Simulation summary

## Co-Ag-Cu-Al compound CoAgCuAl (Pmmm)
EAM (force field) results
remark: doubtful: it relaxed to a cell whose proportions differ from the given one's by over 8%
lowest ω_opt(Γ) (< 0 if imaginary): 120.2 cm^-1

## Zr₃Hf₂S₇Se₃ (P3m1)
PET-OMAD-S+D3(BJ) (machine-learned potential) results
lowest ω_opt(Γ) (< 0 if imaginary): 19.48 cm^-1

## Sc₄SnSe₃ (scandium tin selenide) (Cmmm)
DFT (PBEsol) results
lowest ω_opt(Γ) (< 0 if imaginary): 78.01 cm^-1

## Ga₇P₆Sb (Cm)
PET-OMAD-S (machine-learned potential) results
lowest ω_opt(Γ) (< 0 if imaginary): 54.34 cm^-1

## LuTeSe₂O (P4/nmm)
MACE-MPA-0 (machine-learned potential) results
lowest ω_opt(Γ) (< 0 if imaginary): 23.32 cm^-1

## Rh-Cd compound Rh₂Cd₃ (P3̄m1)
MACE-MPA-0 (machine-learned potential) results
lowest ω_opt(Γ) (< 0 if imaginary): 78.99 cm^-1

## K₂TeCl₄Br₂ (I4/mmm)
PET-OMAD-S (machine-learned potential) results
lowest ω_opt(Γ) (< 0 if imaginary): -51.57 cm^-1

## Zn₃InFeO₆ (zinc indium iron oxide) (R3m)
PET-OMat-S (machine-learned potential) results
lowest ω_opt(Γ) (< 0 if imaginary): 55.20 cm^-1